Simulation summary

1. N occupying the oxygen site in underdense a-InGaZnO₄ (ρ = 4.75 g cm⁻³), where the host O had one 1.83 Å bond to Ga and two bonds to In of 2.10 and 2.21 Å: HSE06 (relaxed in HSE06) (remark: a learned potential made the glass; not checked against measurements, and a related check on crystals missed; one site in one model) (0/+) CTL below the CBM 1.71 eV, (-/0) CTL below the CBM 0.58 eV, (-/+) CTL above the VBM 1.48 eV, (0/+) CTL above the VBM 0.92 eV, (-/0) CTL above the VBM 2.05 eV